First-principles data

| compound | space group | system | theory | remark | result |
|---|---|---|---|---|---|
| α-Al2O3 | R-3c | hydrogen–vacancy defect pair (H_i–V_Al), charge 0, spin 1, about C1 symmetry, nucleus: O with 3 Al at 1.87 to 1.96 Å, 2.98 Å from the atom with the most spin | r2SCAN on HSE06 geometries | the ground state is unsure | ¹⁷O NQCC -11.1 MHz; site spin magnetisation (Voronoi-cell integration) 0.678 electrons |
| aqueous-phase Si–O bond scission in the SiO2 cluster model SiF3-OSiH3 by HF in the presence of HCl | - | 3 further explicit waters, etchant at 1 mol/L, its parts already together, associative path | ωB97M-V/C-PCM//B3LYP-D4 | this method missed its lab check; the change with temperature is unreliable | log10(k_Eyring/s⁻¹) per bond at 80 °C with 1 mol/L pre-associated etchant 2.1 |
| fcc Al(111) under a graphene monolayer | - | 111 Å² surface cell | PBEsol + Boltzmann transport | the same calculation in r2SCAN missed its lab check | drift-momentum loss fraction 1 − p on electron scattering (specular = 0) 0.490; resistivity size-effect coefficient per surface, Δρ × t, thick-film limit 4.37 μΩ cm nm |
| B2 NiAl | Pm-3m | sulfur on the aluminum site (S_Al) | GGA-PBEsol | not checked against measurements | elastic dipole P, with Pij = P δij (positive for expansion of the host) 0.5 eV |
| methylated amorphous SiO2 (a model of SiOCH), with 2.8 Si-CH3 and 1.4 OH per nm² | - | reaction O-H* + HfCp2Cl2 → O-Hf(C5H5)2Cl* + HCl (HfCp2Cl2 = dichlorobis(cyclopentadienyl)hafnium), 1.45 nm² cell, gas at 10 Pa | transition-state theory on optB88-vdW//r2SCAN+rVV10 | r2SCAN+rVV10 missed its lab check on sticking probabilities; one patch of a glass that a learned potential made; the slab may have a lower form | Arrhenius Ea of the reaction from the adsorbed state at 250 °C 0.59 eV; log10 of the first-order rate constant for reaction of the adsorbed species, in s⁻¹, at 250 °C 6.1; base-10 logarithm of the reverse rate coefficient in s⁻¹ at 250 °C 7.7; log10 of the reactive uptake coefficient at 250 °C -2.9 |
| adsorbed TMA on clean nickel (111) | - | coverage 1.20 per nm², intact | vdW-DF2 | the same calculation in r2SCAN+rVV10 missed its lab check; counts from the monomer, though the vapour can be largely dimers; at best metastable, as a reacted form is lower in r2SCAN+rVV10 | binding energy to the surface (negative if bound) -0.57 eV |
| AlN (wurtzite), In content 33.3% of cation sites | - | (0001) film at -2% biaxial strain, one quasi-random Al32In16N48 cell | r2SCAN+rVV10 | not checked against measurements | a 3.177 angstrom; lattice constant c 5.290 angstrom |
| wurtzite GaN with 16.7% Mg and 16.7% Hf on the cation sublattice | - | stress-free, one quasi-random Ga32Mg8Hf8N48 cell, uniform polarization reversal through the layered hexagonal structure | GGA-PBEsol | the same calculation in r2SCAN+rVV10 missed its lab check; real films switch at far lower fields | intrinsic switching field from the maximum slope of the energy path, forward 20.2 MV/cm; Ec,int from the path's maximum slope, backward direction 21.1 MV/cm |
| cubic Al2Y | Fd-3m | yttrium self-interstitial (Y_i), in an open site, not as a dumbbell, lowest such form found | RPBE + dilute-defect thermodynamics with r2SCAN vibrations | not checked against measurements | log₁₀ of the thermal-equilibrium defect concentration per lattice site at 400 °C at exact stoichiometry -40.6; log10 ceq (per lattice site) at 400 °C, Al-rich by 0.2 at.% -46.0; log10 ceq (per lattice site) at 400 °C, Y-rich by 0.2 at.% -35.0 |
| an O vacancy near the interface of amorphous HfO2 on amorphous SiO2 | - | 2.7 Å into the amorphous HfO2 from interface 1, at a site bonded to 3 Hf, Fermi level at the VBM of amorphous HfO2, against O2 molecules | r²SCAN | one site in one model; not checked against measurements | E_f (q = 0) 6.79 eV |
| near-interface Zn_Hf in an a-HfO2/a-InGaZn4O7 stack | - | 1.0 Å into the amorphous HfO2 from interface 1, at a site bonded to 5 O | HSE06 | one site in one model; a metastable level; this method missed its lab check; includes rebonding | vertical charge transition level above the VBM of amorphous InGaZn4O7 (charge -1 → -2) 3.28 eV; relaxation energy after the vertical transition from charge -1 to -2 1.83 eV; vertical charge transition level above the VBM of amorphous InGaZn4O7 (charge -2 → -1) 0.27 eV; relaxation energy after the vertical transition from charge -2 to -1 1.18 eV; ΔQ = (Σ mi ΔR_i²)^½ between charge states -1 and -2 9.6 amu^½ Å |
| Si(111) with a full layer of Br, one on each top Si atom | - | etch step (*Si)3SiBr + Br2(g) → (*Si)2SiBr2 + *SiBr (Br2 breaking the Si-Si back bond), 1.15 nm² cell | HSE06-D3(BJ)//r2SCAN+rVV10 with a CCSD(T) cluster correction | not checked against measurements | pre-reaction adsorption energy, negative for a bound state -0.23 eV |
| the reaction SiBrCl* → SiCl* + Br* on Si-terminated tetragonal MoSi2(112) | - | - | rev-vdW-DF2 | not checked against measurements; the surface itself rearranges | reaction energy with each species adsorbed separately -0.29 eV |
| gaseous SiF4(NH3) | - | name: amminetetrafluorosilicon | binary-encounter-Bethe (BEB) theory on Hartree-Fock orbitals with an ωB97M-V threshold | not checked against measurements; its ionization threshold is unsure | total electron-impact ionization cross section Q_ion(15 eV) 0.0975 Å²; total electron-impact ionization cross section Q_ion(20 eV) 0.727 Å²; total electron-impact ionization cross section Q_ion(30 eV) 3.39 Å²; total electron-impact ionization cross section Q_ion(50 eV) 6.43 Å²; total electron-impact ionization cross section Q_ion(70 eV) 7.76 Å²; total electron-impact ionization cross section Q_ion(100 eV) 8.39 Å² |
| free-standing ZrO2 slab (parent phase: monoclinic P21/c, orientation: (-111), cation layers: 6) | - | 2×1 cell, bare | one-shot HSE06 on r2SCAN+rVV10 orbitals and geometries | this method missed its lab check; the k-mesh can miss a band edge | ionization energy from the bulk VBM averaged over both surfaces 7.89 eV |
| the gas-phase reaction Hf(CH3)2Cp2 + Si(OH)(OSiH3)3 → Hf(OSi(OSiH3)3)(CH3)Cp2 + CH4 | - | second reactant: a molecular model of a lone silanol; surface modeled: silica | ωB97X-D3(BJ) | - | Hf–C interatomic distance for the bond that reacts in the first reactant 2.25 angstrom; MBO(Hf–C) for the reacting bond in the first reactant 1.07; first reactant's Hirshfeld charge on hafnium 0.53 e; length of the hydrogen–oxygen bond that reacts in the second reactant 0.96 angstrom; MBO of the reacting H–O bond in reactant 2 0.93 |